DFT results

Within optB88-vdW//rev-vdW-DF2, the SiF(ads) layer on ZrSi₂(021) (Si-term., c < a < b) (lateral cell area: 0.92 nm²) (remark: not checked against measurements) is found to have an adlayer energy of formation normalized per adsorbate, 1.1 adsorbates per nm², reference gases HF, SiH₄ and H₂ of -1.85 eV, an adlayer energy of formation normalized per adsorbate, 4.4 adsorbates per nm², reference gases HF, SiH₄ and H₂ of -1.47 eV, an adlayer energy of formation normalized per adsorbate, 6.6 adsorbates per nm², reference gases HF, SiH₄ and H₂ of -1.37 eV, an adlayer energy of formation normalized per adsorbate, 8.7 adsorbates per nm², reference gases HF, SiH₄ and H₂ of -1.35 eV, an adlayer energy of formation normalized per adsorbate, 10.9 adsorbates per nm², reference gases HF, SiH₄ and H₂ of -1.30 eV and an adlayer energy of formation normalized per adsorbate, 14.2 adsorbates per nm², reference gases HF, SiH₄ and H₂ of -0.97 eV.
Within RPBE//rev-vdW-DF2, an adlayer of SiH3 on W(110) (1.14 nm² cell) is found to have an average formation energy per adsorbed species at 0.9 per square nanometre, relative to SiH₄ and H₂ in the gas phase of -1.83 eV, an average formation energy per adsorbed species at 3.5 per square nanometre, relative to SiH₄ and H₂ in the gas phase of -2.00 eV and an average formation energy per adsorbed species at 4.4 per square nanometre, relative to SiH₄ and H₂ in the gas phase of -1.87 eV.
OH-covered Ni/Si-terminated NiSi(111) (lateral cell area: 1.16 nm²) was studied in rev-vdW-DF2 (remark: not checked against measurements; the surface itself rearranges; may be far too high, as forms that rebuild the surface were set aside), where its average formation energy per adsorbed species at 13.8 per square nanometre, relative to H₂O and H₂ in the gas phase equals -0.90 eV and its average formation energy per adsorbed species at 14.7 per square nanometre, relative to H₂O and H₂ in the gas phase equals -0.86 eV.
cyclopentadienyl adsorbates on molybdenum (321) (lateral cell area: 1.11 nm²) was studied in r2SCAN+rVV10//rev-vdW-DF2 (remark: not checked against measurements), where its average formation energy per adsorbed species at 0.9 per square nanometre, relative to CH₄ and H₂ in the gas phase equals 3.54 eV, its average formation energy per adsorbed species at 1.8 per square nanometre, relative to CH₄ and H₂ in the gas phase equals 3.61 eV, its average formation energy per adsorbed species at 2.7 per square nanometre, relative to CH₄ and H₂ in the gas phase equals 3.82 eV and its average formation energy per adsorbed species at 3.6 per square nanometre, relative to CH₄ and H₂ in the gas phase equals 4.33 eV.
Within rev-vdW-DF2, an adlayer of atomic Br on Si-terminated C49-TiSi2(021) (axes a < c < b) (1.36 nm² cell) (remark: not checked against measurements) is found to have a ΔEf per adsorbate at 0.7 nm^-2 vs. Br₂(g), mean of -2.05 eV, a ΔEf per adsorbate at 3.7 nm^-2 vs. Br₂(g), mean of -1.98 eV, a ΔEf per adsorbate at 5.2 nm^-2 vs. Br₂(g), mean of -1.92 eV and a ΔEf per adsorbate at 7.4 nm^-2 vs. Br₂(g), mean of -1.80 eV.
Within r2SCAN+rVV10//rev-vdW-DF2, an adlayer of OH on Rh(111) (1.01 nm² cell) (remark: the slab's lower magnetic state isn't used) is found to have an average formation energy per adsorbed species at 1.0 per square nanometre, relative to H₂O and H₂ in the gas phase of -0.19 eV, an average formation energy per adsorbed species at 4.0 per square nanometre, relative to H₂O and H₂ in the gas phase of -0.20 eV, an average formation energy per adsorbed species at 7.9 per square nanometre, relative to H₂O and H₂ in the gas phase of -0.21 eV, an average formation energy per adsorbed species at 11.9 per square nanometre, relative to H₂O and H₂ in the gas phase of -0.08 eV, an average formation energy per adsorbed species at 13.9 per square nanometre, relative to H₂O and H₂ in the gas phase of 0.03 eV and an average formation energy per adsorbed species at 15.9 per square nanometre, relative to H₂O and H₂ in the gas phase of 0.14 eV.
Within rev-vdW-DF2, C adlayer on the Al-terminated Al₃Ta(110) surface (lateral cell area: 1.4 nm²) (remark: not checked against measurements) is found to have an average formation energy per adsorbed species at 0.7 per square nanometre, relative to CH₄ and H₂ in the gas phase of 2.57 eV.
Within optB88-vdW//rev-vdW-DF2, an adlayer of MoCp on Si-terminated tetragonal MoSi2(112) (lateral cell area: 1.65 nm²) (remark: not checked against measurements) is found to have an adlayer formation energy per adsorbate at 0.6/nm², with bulk Mo, gaseous CH₄ and gaseous H₂ as reference states of 3.46 eV, an adlayer formation energy per adsorbate at 1.2/nm², with bulk Mo, gaseous CH₄ and gaseous H₂ as reference states of 3.39 eV, an adlayer formation energy per adsorbate at 1.8/nm², with bulk Mo, gaseous CH₄ and gaseous H₂ as reference states of 3.43 eV, an adlayer formation energy per adsorbate at 2.4/nm², with bulk Mo, gaseous CH₄ and gaseous H₂ as reference states of 3.45 eV, an adlayer formation energy per adsorbate at 3.0/nm², with bulk Mo, gaseous CH₄ and gaseous H₂ as reference states of 3.69 eV and an adlayer formation energy per adsorbate at 3.6/nm², with bulk Mo, gaseous CH₄ and gaseous H₂ as reference states of 3.94 eV.
Within optB88-vdW//rev-vdW-DF2, an adlayer of atomic Cl on Al/Ir-terminated IrAl(110) (1.02 nm² cell) (remark: not checked against measurements; lies above a mixture of thinner and denser layers in rev-vdW-DF2) is found to have a ΔEf per adsorbate at 10.8 nm^-2 vs. Cl₂(g), mean of -1.50 eV.
Within r2SCAN+rVV10//rev-vdW-DF2, an atomic N overlayer on Si-terminated PtSi(011), with axes b < a < c (lateral cell area: 1.58 nm²) (remark: not checked against measurements; the surface itself rearranges; at best metastable in rev-vdW-DF2; may be far too high, as forms that rebuild the surface were set aside) is found to have a ΔEf per adsorbate at 5.7 nm^-2 vs. N₂(g), mean of 0.34 eV and a ΔEf per adsorbate at 8.2 nm^-2 vs. N₂(g), mean of 0.32 eV.
the platinum (111) surface with adsorbed NH (lateral cell area: 1.29 nm²) was studied in rev-vdW-DF2 (remark: the surface itself rearranges; at best metastable in rev-vdW-DF2), where its average formation energy per adsorbed species at 14.0 per square nanometre, relative to NH₃ and H₂ in the gas phase equals 1.78 eV.
Within optB88-vdW//rev-vdW-DF2, the Sc/Si-terminated ScSi(010) surface with a layer of adsorbed NH (lattice parameters c < a < b) (lateral cell area: 1.16 nm²) (remark: not checked against measurements; the surface itself rearranges; at best metastable in rev-vdW-DF2; may be far too high, as forms that rebuild the surface were set aside) is found to have an average formation energy per adsorbed species at 13.8 per square nanometre, relative to NH₃ and H₂ in the gas phase of -0.51 eV.